formula, symmetry, case, theory, result
Mg-Pd-Zn compound Mg4PdZn2, No. 166, -, r2SCAN, mean Bader charge on magnesium atoms 1.49 e; mean Bader charge on palladium atoms -2.16 e; mean Bader charge on zinc atoms -1.91 e
potassium protactinium uranium selenide (K2PaUSe4), No. 10, -, r2SCAN+rVV10, closest Pa–Se contact distance 2.91 Å; closest U–Se contact distance 2.95 Å; closest K–Se contact distance 3.25 Å
SnSbF6, Fm-3m, -, r2SCAN, dip position in the reflection spectrum 670 nm; R_min at the reflectivity dip 0.0 %
Ba3AgUS6, R-3c, -, r2SCAN+rVV10, elastic shear modulus 17.4 GPa; tensile modulus 46.7 GPa; Poisson's ratio ν 0.34; volumetric mass density 5.28 g/cc; bulk modulus B 49.5 GPa; universal anisotropy factor AU 1.5
Ce3CI5, No. 2, -, r2SCAN+U, bandgap pressure coefficient αP -74.2 meV/GPa; calculated volumetric deformation potential of the energy gap 1.12 eV; calculated logarithmic volume derivative of the minimum direct bandgap 0.83 eV; log-log slope of magnetic moment versus volume 0.24; bulk modulus B 15.0 GPa
MnCaOS, No. 36, -, r2SCAN, average electron effective mass 1.40 m_0
Sr-Au-Sn compound Sr2AuSn3, No. 8, tin-119 Mössbauer spectra, r2SCAN, ⟨δ⟩ relative to CaSnO3 or SnO2 2.18 mm/s
FeScBC, No. 129, -, r2SCAN, local magnetic moment on Sc -0.04 Bohr magnetons; local magnetic moment on Fe 2.10 Bohr magnetons; local magnetic moment on B -0.05 Bohr magnetons; local magnetic moment on C 0.04 Bohr magnetons